crystal; case; theory; remark; result
otherwise clean Si0.75Ge0.25(001)-2×1, strained to the lattice of Si (−1.0%); reaction H* + H* → H2(g) (recombinative desorption) at the two atoms of one dimer (Si-H and Ge-H), 2.36 nm² cell; r2SCAN+rVV10; "one random arrangement of the alloy; other bonds change too; the surface rearranged as it relaxed"; "H-H distance at the transition state (a bond that the reaction forms) 1.04 Å; Si-H distance at the transition state (a bond that the reaction breaks) 1.63 Å; Ge-H distance at the transition state (a bond that the reaction breaks) 2.08 Å; lower bound on the transition state's imaginary frequency 957 cm-1"
methylated a-SiO2 representing SiOCH, with surface densities of 2.8 nm⁻² for Si-CH3 and 1.4 nm⁻² for OH; reaction O-H* + PH3 → O-PH2* + H2, 1.45 nm² cell; r2SCAN+rVV10; "one patch of a glass that a learned potential made; the slab may have a lower form"; "H-H distance at the transition state (a bond that the reaction forms) 1.12 Å; P-O distance at the transition state (a bond that the reaction forms) 1.97 Å; O-H distance at the transition state (a bond that the reaction breaks) 1.13 Å; P-H distance at the transition state (a bond that the reaction breaks) 1.75 Å; lower bound on the transition state's imaginary frequency 1343 cm-1; zero-point correction to the transition-state energy (relative to the separated reactants) -0.07 eV"
otherwise clean Ge0.875Sn0.125(001)-2×1, strained to the lattice of Ge (−1.9%); reaction H* + H* → H2(g) (recombinative desorption) at neighbouring atoms of two dimers in one row (Ge-H and Ge-H), 2.56 nm² cell; r2SCAN+rVV10; one random arrangement of the alloy; "H-H distance at the transition state (a bond that the reaction forms) 0.95 Å; Ge-H distance at the transition state (a bond that the reaction breaks, shorter of two) 1.87 Å; Ge-H distance at the transition state (a bond that the reaction breaks, longer of two) 1.92 Å; lower bound on the transition state's imaginary frequency 268 cm-1"
amorphous InGaZnO4 surface bearing 6.9 OH groups per nm²; "reaction O-H* + O-SiH3* → (O)2SiH2* + H2 (later ligand exchange; following O-H* + SiH3(NiPr2) → O-SiH3* + HNiPr2; the grafted Si is bonded to one O of the surface), 1.16 nm² cell"; r2SCAN+rVV10; one patch of a glass that a learned potential made; "H-H distance at the transition state (a bond that the reaction forms) 1.28 Å; Si-O distance at the transition state (a bond that the reaction forms) 1.78 Å; O-H distance at the transition state (a bond that the reaction breaks) 1.06 Å; Si-H distance at the transition state (a bond that the reaction breaks) 1.93 Å; lower bound on the transition state's imaginary frequency 732 cm-1"
a-Al2O3 with an OH site density of 7.2 sites/nm²; reaction O-H* + GeH4 → O-GeH3* + H2, 1.11 nm² cell; r2SCAN+rVV10; "one patch of a glass that a learned potential made; other bonds change too; the slab has a lower form"; "H-H distance at the transition state (a bond that the reaction forms) 1.17 Å; Ge-O distance at the transition state (a bond that the reaction forms) 1.96 Å; O-H distance at the transition state (a bond that the reaction breaks) 1.10 Å; Ge-H distance at the transition state (a bond that the reaction breaks) 1.74 Å; lower bound on the transition state's imaginary frequency 368 cm-1; zero-point correction to the transition-state energy (relative to the separated reactants) 0.00 eV"
hydrogen-passivated silicon (001) 2×1 surface with one buried C atom just under the reaction site; reaction H* + H* → H2(g) (recombinative desorption) at neighbouring atoms of two dimers in one row (Si-H and Si-H), 2.36 nm² cell; r2SCAN+rVV10; -; "H-H distance at the transition state (a bond that the reaction forms) 0.99 Å; Si-H distance at the transition state (a bond that the reaction breaks, shorter of two) 1.92 Å; Si-H distance at the transition state (a bond that the reaction breaks, longer of two) 1.96 Å; lower bound on the transition state's imaginary frequency 791 cm-1"
H/Ge(110); reaction H* + H* → H2(g) (recombinative desorption) at two top atoms that surface each other across a trough (Ge-H and Ge-H), 1.36 nm² cell; r2SCAN+rVV10; -; "H-H distance at the transition state (a bond that the reaction forms) 0.77 Å; Ge-H distance at the transition state (a bond that the reaction breaks, shorter of two) 2.51 Å; Ge-H distance at the transition state (a bond that the reaction breaks, longer of two) 2.51 Å; lower bound on the transition state's imaginary frequency 222 cm-1"
Si(001) 2×1 surface with the first layer replaced by Ge, without co-adsorbates; reaction H* + H* → H2(g) (recombinative desorption) at the two atoms of one dimer (Ge-H and Ge-H), 2.36 nm² cell; r2SCAN+rVV10; "other bonds change too; the surface rearranged as it relaxed"; "H-H distance at the transition state (a bond that the reaction forms) 1.08 Å; Ge-H distance at the transition state (a bond that the reaction breaks, shorter of two) 1.70 Å; Ge-H distance at the transition state (a bond that the reaction breaks, longer of two) 1.98 Å; lower bound on the transition state's imaginary frequency 1157 cm-1"
otherwise clean GaN(10-10), strained by −3.0% in its plane; reaction H* + H* → H2(g) (recombinative desorption) at two bonded surface atoms (Ga-H and N-H), 1.24 nm² cell; r2SCAN+rVV10; -; "H-H distance at the transition state (a bond that the reaction forms) 0.94 Å; Ga-H distance at the transition state (a bond that the reaction breaks) 1.86 Å; N-H distance at the transition state (a bond that the reaction breaks) 1.55 Å; lower bound on the transition state's imaginary frequency 1250 cm-1"
otherwise clean Ge(001)-2×1 with one Sb atom as the first atom's dimer partner; reaction H* + H* → H2(g) (recombinative desorption) at neighbouring atoms of two dimers in one row (Ge-H and Ge-H), 2.56 nm² cell; r2SCAN+rVV10; -; "H-H distance at the transition state (a bond that the reaction forms) 0.95 Å; Ge-H distance at the transition state (a bond that the reaction breaks, shorter of two) 1.92 Å; Ge-H distance at the transition state (a bond that the reaction breaks, longer of two) 1.93 Å; lower bound on the transition state's imaginary frequency 272 cm-1"
otherwise clean (10-10)-oriented In0.25Ga0.75N surface; reaction H* + H* → H2(g) (recombinative desorption) at two bonded surface atoms (Ga-H and N-H), 1.39 nm² cell; r2SCAN+rVV10; one random arrangement of the alloy; "H-H distance at the transition state (a bond that the reaction forms) 0.94 Å; Ga-H distance at the transition state (a bond that the reaction breaks) 1.89 Å; N-H distance at the transition state (a bond that the reaction breaks) 1.54 Å; lower bound on the transition state's imaginary frequency 1183 cm-1"
Ge(001)-2×1:H with one B substituent at the partner site of the first atom's dimer; reaction H* + H* → H2(g) (recombinative desorption) at neighbouring atoms of two dimers in one row (Ge-H and Ge-H), no H on B, 2.56 nm² cell; r2SCAN+rVV10; -; "H-H distance at the transition state (a bond that the reaction forms) 0.96 Å; Ge-H distance at the transition state (a bond that the reaction breaks, shorter of two) 1.90 Å; Ge-H distance at the transition state (a bond that the reaction breaks, longer of two) 1.92 Å; lower bound on the transition state's imaginary frequency 399 cm-1"
H-covered diamond(111); reaction H(g) + H* → H2(g) (abstraction by a radical) at a surface C atom, 0.88 nm² cell; r2SCAN+rVV10; -; "H-H distance at the transition state (a bond that the reaction forms) 0.96 Å; C-H distance at the transition state (a bond that the reaction breaks) 1.35 Å; lower bound on the transition state's imaginary frequency 972 cm-1"
otherwise clean (10-10)-oriented AlN surface; reaction H* + H* → H2(g) (recombinative desorption) at two top atoms that surface each other across a trough (Al-H and N-H), 1.23 nm² cell; r2SCAN+rVV10; -; "H-H distance at the transition state (a bond that the reaction forms) 0.84 Å; Al-H distance at the transition state (a bond that the reaction breaks) 1.90 Å; N-H distance at the transition state (a bond that the reaction breaks) 1.73 Å; lower bound on the transition state's imaginary frequency 301 cm-1"
amorphous Si3N4 with surface densities of 4.3 NH2 and 4.3 NH per nm²; reaction N-H* + HBpin → N-B(pin)* + H2 (HBpin = pinacolborane), 1.16 nm² cell; r2SCAN+rVV10; "one patch of a glass that a learned potential made; the slab has a lower form"; "H-H distance at the transition state (a bond that the reaction forms) 0.96 Å; B-N distance at the transition state (a bond that the reaction forms) 1.49 Å; N-H distance at the transition state (a bond that the reaction breaks) 1.33 Å; B-H distance at the transition state (a bond that the reaction breaks) 1.41 Å; lower bound on the transition state's imaginary frequency 661 cm-1; zero-point correction to the transition-state energy (relative to the separated reactants) -0.07 eV"
(2×1) phase of H-covered Si(001); reaction H* + H* → H2(g) (recombinative desorption) with one atom from each of two neighbouring top atoms that aren't dimerised (SiH-H and SiH-H), 2.36 nm² cell; r2SCAN+rVV10; -; "H-H distance at the transition state (a bond that the reaction forms) 0.88 Å; Si-H distance at the transition state (a bond that the reaction breaks, shorter of two) 1.78 Å; Si-H distance at the transition state (a bond that the reaction breaks, longer of two) 2.23 Å; lower bound on the transition state's imaginary frequency 1045 cm-1"
H-covered Si(001)-2×1, with one Sn atom in the nearest like top site that isn't bonded to the site; reaction H* + H* → H2(g) (recombinative desorption) at neighbouring atoms of two dimers in one row (Si-H and Si-H), 2.36 nm² cell; r2SCAN+rVV10; -; "H-H distance at the transition state (a bond that the reaction forms) 0.80 Å; Si-H distance at the transition state (a bond that the reaction breaks, shorter of two) 2.28 Å; Si-H distance at the transition state (a bond that the reaction breaks, longer of two) 2.29 Å; lower bound on the transition state's imaginary frequency 322 cm-1"
otherwise clean Si(001)-(2×1) with one subsurface As atom directly below the reaction site; reaction H* + H* → H2(g) (recombinative desorption) at the two atoms of one dimer (Si-H and Si-H), 2.36 nm² cell; r2SCAN+rVV10; -; "H-H distance at the transition state (a bond that the reaction forms) 0.97 Å; Si-H distance at the transition state (a bond that the reaction breaks, shorter of two) 1.68 Å; Si-H distance at the transition state (a bond that the reaction breaks, longer of two) 2.09 Å; lower bound on the transition state's imaginary frequency 889 cm-1"
otherwise clean Si(001)-(2×1) with one subsurface Ga atom directly below the reaction site; reaction H* + H* → H2(g) (recombinative desorption) at neighbouring atoms of two dimers in one row (Si-H and Si-H), 2.36 nm² cell; r2SCAN+rVV10; a bare dimer is flat rather than buckled in some state; "H-H distance at the transition state (a bond that the reaction forms) 0.80 Å; Si-H distance at the transition state (a bond that the reaction breaks, shorter of two) 2.27 Å; Si-H distance at the transition state (a bond that the reaction breaks, longer of two) 2.28 Å; lower bound on the transition state's imaginary frequency 302 cm-1"
otherwise clean Si(001)-(2×1) with one subsurface Sb atom directly below the reaction site; reaction H* + H* → H2(g) (recombinative desorption) at neighbouring atoms of two dimers in one row (Si-H and Si-H), 2.36 nm² cell; r2SCAN+rVV10; -; "H-H distance at the transition state (a bond that the reaction forms) 0.81 Å; Si-H distance at the transition state (a bond that the reaction breaks, shorter of two) 2.16 Å; Si-H distance at the transition state (a bond that the reaction breaks, longer of two) 2.23 Å; lower bound on the transition state's imaginary frequency 193 cm-1"
H-covered GaN(0001); reaction H* + H* → H2(g) (recombinative desorption) at two neighbouring top atoms (Al-H and Ga-H), H on three top atoms in four, 1.05 nm² cell; r2SCAN+rVV10; -; "H-H distance at the transition state (a bond that the reaction forms) 0.80 Å; Al-H distance at the transition state (a bond that the reaction breaks) 1.96 Å; Ga-H distance at the transition state (a bond that the reaction breaks) 2.48 Å; lower bound on the transition state's imaginary frequency 161 cm-1"